First-principles data

MoRuIrO6 [P-3m1], P-3m1 order with 33% unlike pairs / MACE-MPA-0 (machine-learned potential) (remark: not the ground state) / polycrystalline shear modulus in the Voigt-Reuss-Hill approximation: 113.9 GPa / Hill Young's modulus E<sub>H</sub>: 304.1 GPa / highest Γ-point phonon frequency of the simulation cell: 540.3 1/cm / relative energy E<sub>rel</sub> (reference: P3m1 ordering): -8.294 meV per atom / polycrystalline Poisson's ratio ν (Hill average): 0.335 / polycrystalline P-wave velocity: 7.217 km s⁻¹
GaB<sub>4</sub>AsSb<sub>4</sub> [R3m, No. 160] / PET-OMAD-S (machine-learned potential) / polycrystalline shear modulus in the Voigt-Reuss-Hill approximation: 59.89 GPa / Hill Young's modulus E<sub>H</sub>: 147.8 GPa / elastic tensor component C<sub>11</sub>: 178.8 GPa / elastic tensor component C<sub>12</sub>: 54.83 GPa / elastic tensor component C<sub>13</sub>: 40.56 GPa / elastic tensor component C<sub>33</sub>: 204.2 GPa
NbAsO5 [P4/nmm] / PBEsol / polycrystalline shear modulus in the Voigt-Reuss-Hill approximation: 53.49 GPa / Hill Young's modulus E<sub>H</sub>: 137.2 GPa / elastic tensor component C<sub>11</sub>: 249.5 GPa / elastic tensor component C<sub>12</sub>: 61.28 GPa / elastic tensor component C<sub>13</sub>: 62.25 GPa
CsKH2Cl4 [I422] / PET-MAD-S 1.6 (machine-learned potential) / polycrystalline shear modulus in the Voigt-Reuss-Hill approximation: 5.03 GPa / Hill Young's modulus E<sub>H</sub>: 13.54 GPa / elastic tensor component C<sub>11</sub>: 20.34 GPa / elastic tensor component C<sub>12</sub>: 16.56 GPa / elastic tensor component C<sub>13</sub>: 10.36 GPa / elastic tensor component C<sub>33</sub>: 18.80 GPa
RbKGeF<sub>6</sub> [P312, No. 149] / r2SCAN / polycrystalline shear modulus in the Voigt-Reuss-Hill approximation: 8.48 GPa / Hill Young's modulus E<sub>H</sub>: 22.43 GPa / elastic tensor component C<sub>11</sub>: 47.90 GPa / elastic tensor component C<sub>12</sub>: 32.60 GPa / elastic tensor component C<sub>13</sub>: 13.16 GPa
Ta<sub>4</sub>Pt<sub>3</sub> [P6/mmm, No. 191] / EAM (force field) / polycrystalline shear modulus in the Voigt-Reuss-Hill approximation: 48.93 GPa / Hill Young's modulus E<sub>H</sub>: 134.8 GPa / elastic tensor component C<sub>11</sub>: 264.1 GPa / elastic tensor component C<sub>12</sub>: 148.7 GPa / elastic tensor component C<sub>13</sub>: 133.9 GPa / elastic tensor component C<sub>33</sub>: 284.5 GPa
Al<sub>6</sub>Si<sub>5</sub> [R-3c, No. 167], on the lattice of Al6Ge5 / MACE-MPA-0 (machine-learned potential) / polycrystalline shear modulus in the Voigt-Reuss-Hill approximation: 22.60 GPa / Hill Young's modulus E<sub>H</sub>: 59.73 GPa / elastic tensor component C<sub>11</sub>: 89.10 GPa / elastic tensor component C<sub>12</sub>: 36.86 GPa / elastic tensor component C<sub>13</sub>: 41.04 GPa / elastic tensor component C<sub>33</sub>: 86.11 GPa
SrLiP [P6<sub>3</sub>/mmc, No. 194], on the lattice of SrLiAs / WC / polycrystalline shear modulus in the Voigt-Reuss-Hill approximation: 33.30 GPa / Hill Young's modulus E<sub>H</sub>: 76.31 GPa / elastic tensor component C<sub>11</sub>: 86.35 GPa / elastic tensor component C<sub>12</sub>: 15.02 GPa / elastic tensor component C<sub>13</sub>: 15.60 GPa
Ti<sub>3</sub>FeTe<sub>6</sub> [R-3, No. 148] / PET-OMat-S (machine-learned potential) / polycrystalline shear modulus in the Voigt-Reuss-Hill approximation: 33.28 GPa / Hill Young's modulus E<sub>H</sub>: 80.52 GPa / elastic tensor component C<sub>11</sub>: 82.96 GPa / elastic tensor component C<sub>12</sub>: 23.03 GPa / elastic tensor component C<sub>13</sub>: 29.69 GPa / elastic tensor component C<sub>33</sub>: 85.85 GPa
AuAlGeSe<sub>4</sub> [I-4, No. 82] / MACE-MPA-0 (machine-learned potential) / polycrystalline shear modulus in the Voigt-Reuss-Hill approximation: 15.33 GPa / Hill Young's modulus E<sub>H</sub>: 40.01 GPa / elastic tensor component C<sub>11</sub>: 47.46 GPa / elastic tensor component C<sub>12</sub>: 24.17 GPa / elastic tensor component C<sub>13</sub>: 29.28 GPa / elastic tensor component C<sub>33</sub>: 48.05 GPa
Sc2Ge2Se7 [C2/m] / MACE-MPA-0 (machine-learned potential) / polycrystalline shear modulus in the Voigt-Reuss-Hill approximation: 13.08 GPa / Hill Young's modulus E<sub>H</sub>: 35.32 GPa / polycrystalline Poisson's ratio ν (Hill average): 0.350 / polycrystalline P-wave velocity: 3.684 km s⁻¹ / shear sound speed (polycrystalline): 1.767 km s⁻¹ / Θ<sub>D</sub> (elastic): 193.9 K
CdTa<sub>2</sub>Mo [P4/mmm, No. 123] / PBEsol / polycrystalline shear modulus in the Voigt-Reuss-Hill approximation: 77.13 GPa / Hill Young's modulus E<sub>H</sub>: 202.1 GPa / elastic tensor component C<sub>11</sub>: 306.8 GPa / elastic tensor component C<sub>12</sub>: 133.0 GPa / elastic tensor component C<sub>13</sub>: 143.2 GPa / elastic tensor component C<sub>33</sub>: 190.7 GPa
BaNiPb<sub>3</sub> [I4mm, No. 107], on the lattice of BaPdPb3 / PET-OMat-S (machine-learned potential) / polycrystalline shear modulus in the Voigt-Reuss-Hill approximation: 15.39 GPa / Hill Young's modulus E<sub>H</sub>: 40.12 GPa / elastic tensor component C<sub>11</sub>: 55.40 GPa / elastic tensor component C<sub>12</sub>: 29.99 GPa / elastic tensor component C<sub>13</sub>: 20.83 GPa / elastic tensor component C<sub>33</sub>: 53.44 GPa
W3Mo2N5 [Cm] / PET-OMat-S (machine-learned potential) / polycrystalline shear modulus in the Voigt-Reuss-Hill approximation: 133.0 GPa / Hill Young's modulus E<sub>H</sub>: 354.9 GPa / polycrystalline Poisson's ratio ν (Hill average): 0.334 / polycrystalline P-wave velocity: 6.378 km s⁻¹ / shear sound speed (polycrystalline): 3.182 km s⁻¹ / Θ<sub>D</sub> (elastic): 488.7 K
Ca<sub>5</sub>S<sub>4</sub>Se [C2/m, No. 12] / PET-OMat-S (machine-learned potential) / polycrystalline shear modulus in the Voigt-Reuss-Hill approximation: 36.86 GPa / Hill Young's modulus E<sub>H</sub>: 89.54 GPa / polycrystalline Poisson's ratio ν (Hill average): 0.215 / polycrystalline P-wave velocity: 5.997 km s⁻¹ / shear sound speed (polycrystalline): 3.615 km s⁻¹ / Θ<sub>D</sub> (elastic): 412.6 K
K<sub>2</sub>HgSiTe<sub>4</sub> [I-42m, No. 121] / PET-MAD-S 1.6 (machine-learned potential) / polycrystalline shear modulus in the Voigt-Reuss-Hill approximation: 10.79 GPa / Hill Young's modulus E<sub>H</sub>: 27.21 GPa / elastic tensor component C<sub>11</sub>: 30.24 GPa / elastic tensor component C<sub>12</sub>: 13.27 GPa / elastic tensor component C<sub>13</sub>: 7.68 GPa / elastic tensor component C<sub>33</sub>: 55.91 GPa
Lu<sub>3</sub>InN<sub>2</sub> [P6<sub>3</sub>/mmc, No. 194] / PET-OMat-S (machine-learned potential) / polycrystalline shear modulus in the Voigt-Reuss-Hill approximation: 73.95 GPa / Hill Young's modulus E<sub>H</sub>: 180.2 GPa / elastic tensor component C<sub>11</sub>: 220.7 GPa / elastic tensor component C<sub>12</sub>: 57.21 GPa / elastic tensor component C<sub>13</sub>: 51.62 GPa / elastic tensor component C<sub>33</sub>: 198.5 GPa
NbV<sub>3</sub>Rh<sub>12</sub> [Im-3m, No. 229] / PET-MAD-S 1.6 (machine-learned potential) / polycrystalline shear modulus in the Voigt-Reuss-Hill approximation: 137.4 GPa / Hill Young's modulus E<sub>H</sub>: 345.7 GPa / elastic tensor component C<sub>11</sub>: 368.9 GPa / elastic tensor component C<sub>12</sub>: 172.8 GPa / elastic tensor component C<sub>44</sub>: 172.2 GPa / polycrystalline Poisson's ratio ν (Hill average): 0.258
Cs<sub>2</sub>TlBiCl<sub>6</sub> [Fm-3m, No. 225] / PET-OMAD-S+D3(BJ) (machine-learned potential) / polycrystalline shear modulus in the Voigt-Reuss-Hill approximation: 5.22 GPa / Hill Young's modulus E<sub>H</sub>: 14.47 GPa / elastic tensor component C<sub>11</sub>: 53.25 GPa / elastic tensor component C<sub>12</sub>: 5.31 GPa / elastic tensor component C<sub>44</sub>: 0.38 GPa / polycrystalline Poisson's ratio ν (Hill average): 0.387
Ca<sub>6</sub>SO<sub>2</sub>F<sub>6</sub> [P-31m, No. 162] / r2SCAN+D3(BJ) / polycrystalline shear modulus in the Voigt-Reuss-Hill approximation: 45.99 GPa / Hill Young's modulus E<sub>H</sub>: 117.6 GPa / elastic tensor component C<sub>11</sub>: 144.8 GPa / elastic tensor component C<sub>12</sub>: 64.16 GPa / elastic tensor component C<sub>13</sub>: 60.76 GPa
Fe2Ni9Cu [P4/mmm] / PET-OMat-S (machine-learned potential) / polycrystalline shear modulus in the Voigt-Reuss-Hill approximation: 91.67 GPa / Hill Young's modulus E<sub>H</sub>: 235.2 GPa / elastic tensor component C<sub>11</sub>: 252.6 GPa / elastic tensor component C<sub>12</sub>: 142.8 GPa / elastic tensor component C<sub>13</sub>: 145.0 GPa / elastic tensor component C<sub>33</sub>: 252.6 GPa
dihafnium silicide [I4/mcm, No. 140] / SevenNet-0 (machine-learned potential) / polycrystalline shear modulus in the Voigt-Reuss-Hill approximation: 53.13 GPa / Hill Young's modulus E<sub>H</sub>: 142.2 GPa / elastic tensor component C<sub>11</sub>: 202.7 GPa / elastic tensor component C<sub>12</sub>: 101.3 GPa / elastic tensor component C<sub>13</sub>: 123.3 GPa / elastic tensor component C<sub>33</sub>: 227.0 GPa
HfZrSiP [P-6m2, No. 187] / PET-MAD-S 1.6 (machine-learned potential) / polycrystalline shear modulus in the Voigt-Reuss-Hill approximation: 71.19 GPa / Hill Young's modulus E<sub>H</sub>: 180.3 GPa / elastic tensor component C<sub>11</sub>: 185.3 GPa / elastic tensor component C<sub>12</sub>: 77.05 GPa / elastic tensor component C<sub>13</sub>: 109.2 GPa / elastic tensor component C<sub>33</sub>: 210.1 GPa
La<sub>6</sub>MoO<sub>12</sub> [R-3, No. 148] / PET-OMat-S (machine-learned potential) / polycrystalline shear modulus in the Voigt-Reuss-Hill approximation: 53.56 GPa / Hill Young's modulus E<sub>H</sub>: 139.8 GPa / elastic tensor component C<sub>11</sub>: 192.2 GPa / elastic tensor component C<sub>12</sub>: 88.41 GPa / elastic tensor component C<sub>13</sub>: 80.09 GPa / elastic tensor component C<sub>33</sub>: 196.6 GPa
CaLa2TiP4 [P2/m] / MACE-MPA-0 (machine-learned potential) / polycrystalline shear modulus in the Voigt-Reuss-Hill approximation: 43.27 GPa / Hill Young's modulus E<sub>H</sub>: 108.4 GPa / polycrystalline Poisson's ratio ν (Hill average): 0.253 / polycrystalline P-wave velocity: 5.456 km s⁻¹ / shear sound speed (polycrystalline): 3.138 km s⁻¹ / Θ<sub>D</sub> (elastic): 364.2 K
Nb<sub>2</sub>WSiGe<sub>5</sub> [C2, No. 5] / PET-MAD-S 1.6 (machine-learned potential) / polycrystalline shear modulus in the Voigt-Reuss-Hill approximation: 119.8 GPa / Hill Young's modulus E<sub>H</sub>: 283.6 GPa / polycrystalline Poisson's ratio ν (Hill average): 0.183 / polycrystalline P-wave velocity: 5.832 km s⁻¹ / shear sound speed (polycrystalline): 3.632 km s⁻¹ / Θ<sub>D</sub> (elastic): 478.4 K
BeCu2SiTe4 [I-42m] / MACE-MPA-0 (machine-learned potential) / polycrystalline shear modulus in the Voigt-Reuss-Hill approximation: 24.53 GPa / Hill Young's modulus E<sub>H</sub>: 64.05 GPa / elastic tensor component C<sub>11</sub>: 77.85 GPa / elastic tensor component C<sub>12</sub>: 43.99 GPa / elastic tensor component C<sub>13</sub>: 42.83 GPa / elastic tensor component C<sub>33</sub>: 78.99 GPa
MnCo3 [P-6m2] / PET-OMat-S (machine-learned potential) / polycrystalline shear modulus in the Voigt-Reuss-Hill approximation: 105.5 GPa / Hill Young's modulus E<sub>H</sub>: 213.1 GPa / elastic tensor component C<sub>11</sub>: 239.0 GPa / elastic tensor component C<sub>12</sub>: 28.27 GPa / elastic tensor component C<sub>13</sub>: -27.69 GPa / elastic tensor component C<sub>33</sub>: 233.2 GPa
CaPt<sub>2</sub>Al [P4/mmm, No. 123] / SevenNet-l3i5 (machine-learned potential) / polycrystalline shear modulus in the Voigt-Reuss-Hill approximation: 22.43 GPa / Hill Young's modulus E<sub>H</sub>: 63.36 GPa / elastic tensor component C<sub>11</sub>: 124.3 GPa / elastic tensor component C<sub>12</sub>: 120.1 GPa / elastic tensor component C<sub>13</sub>: 101.3 GPa / elastic tensor component C<sub>33</sub>: 203.0 GPa
Ba<sub>2</sub>MgSe<sub>2</sub>F<sub>2</sub> [P-4m2, No. 115], on the lattice of Ba2CdSe2F2 / r2SCAN / polycrystalline shear modulus in the Voigt-Reuss-Hill approximation: 24.40 GPa / Hill Young's modulus E<sub>H</sub>: 61.91 GPa / elastic tensor component C<sub>11</sub>: 89.56 GPa / elastic tensor component C<sub>12</sub>: 16.97 GPa / elastic tensor component C<sub>13</sub>: 33.11 GPa
wurtzite magnesium sulphide / PBEsol / polycrystalline shear modulus in the Voigt-Reuss-Hill approximation: 17.66 GPa / Hill Young's modulus E<sub>H</sub>: 48.11 GPa / elastic tensor component C<sub>11</sub>: 84.75 GPa / elastic tensor component C<sub>12</sub>: 50.35 GPa / elastic tensor component C<sub>13</sub>: 44.19 GPa
Mg<sub>5</sub>Pt<sub>6</sub>Al [Immm, No. 71] / MACE-MPA-0 (machine-learned potential) / polycrystalline shear modulus in the Voigt-Reuss-Hill approximation: 55.28 GPa / Hill Young's modulus E<sub>H</sub>: 145.2 GPa / polycrystalline Poisson's ratio ν (Hill average): 0.313 / polycrystalline P-wave velocity: 4.167 km s⁻¹ / shear sound speed (polycrystalline): 2.173 km s⁻¹ / Θ<sub>D</sub> (elastic): 289.7 K